Computed values

Q: What does HSE06-D3(BJ)//r2SCAN+rVV10 give for the etch reaction MnCl2(s) + N2H4(g) → MnCl2(N2H4)(g) of bulk MnCl2 in R-3m (remark: only r2SCAN+rVV10 has a lab check's verdict)?
A: The overall reaction energy per atom removed is 1.28 eV.

Q: What does r2SCAN+rVV10 give for the reaction Hf* + 4 F* + 2 Htfac(g) → Hf vacancy + HfF2(tfac)2(g) + 2 HF(g) (tfac = trifluoroacetylacetonate) at a top Hf atom (originally bonded to 6 F) on HfF4(100) (1.52 nm² cell) (remark: this method missed its lab check on which materials etch)?
A: The overall reaction energy per atom removed is 3.10 eV.

Q: What does HSE06-D3(BJ)//r2SCAN+rVV10 give for the reaction Mg* + 2 F* + CF3COOH(g) → Mg vacancy + MgF(CF3COO)(g) + HF(g) at a top Mg atom (originally bonded to 5 F) on MgF<sub>2</sub>(110) slab (1.58 nm² slab cell) (remark: r2SCAN+rVV10 missed its lab check on which materials etch)?
A: The overall reaction energy per atom removed is 5.49 eV.

Task: estimate the RPBE//r2SCAN+rVV10 result for the reaction Zr* + 4 F* + NH3(g) → Zr vacancy + ZrF4(NH3)(g) at a top Zr atom (originally bonded to 6 F; already out on the surface, 6.4 Å from its lattice site) on fluorinated (-111) surface of monoclinic ZrO<sub>2</sub> with 18.0 F atoms per nm² (restructured surface, 1.33 nm² supercell) (remark: not checked against measurements; the surface has many rebuilt forms, and lower ones may exist; the surface is metastable, as it has a lower form).
Answer: overall reaction energy per atom removed 0.22 eV

Task: estimate the r2SCAN+rVV10 result for the reaction Y* + 3 F* + 3 HI(g) → Y vacancy + YI3(g) + 3 HF(g) at a top Y atom (originally bonded to 8 F) on YF<sub>3</sub>(010) slab (1.66 nm² slab cell) (remark: this method missed its lab check on which materials etch).
Answer: overall reaction energy per atom removed 6.82 eV

Task: estimate the HSE06-D3(BJ)//r2SCAN+rVV10 result for the etch reaction InF3(s) + 2 THF(g) → InF3(THF)2(g) of InF<sub>3</sub>(s) in R-3c (remark: only r2SCAN+rVV10 has a lab check's verdict).
Answer: overall reaction energy per atom removed 1.17 eV

Q: What does ωB97M-V//r2SCAN+rVV10 give for the reaction La* + 3 Cl* + 2 NH3(g) → La vacancy + LaCl(NH2)2(g) + 2 HCl(g) at a top La atom (originally bonded to 8 Cl) on LaCl<sub>3</sub>(10-10) slab (1.96 nm² slab cell) (remark: r2SCAN+rVV10 missed its lab check on which materials etch)?
A: The overall reaction energy per atom removed is 8.29 eV.

Q: What does r2SCAN+rVV10 give for the reaction Zr* + 4 F* + Hacnac(g) → Zr vacancy + ZrF3(acnac)(g) + HF(g) (acnac = 4-iminopent-2-en-2-olate) at a top Zr atom (originally bonded to 6 F) on β-phase ZrF<sub>4</sub>(100) (1.54 nm² slab cell) (remark: this method missed its lab check on which materials etch)?
A: The overall reaction energy per atom removed is 3.29 eV.

Task: estimate the rev-vdW-DF2//r2SCAN+rVV10 result for the etch reaction CaF2(s) + H(Me2amd)(g) → CaF(Me2amd)(g) + HF(g) (Me2amd = N,N'-dimethylacetamidinate) of CaF<sub>2</sub>(s) in Fm-3m (remark: only r2SCAN+rVV10 has a lab check's verdict).
Answer: overall reaction energy per atom removed 4.42 eV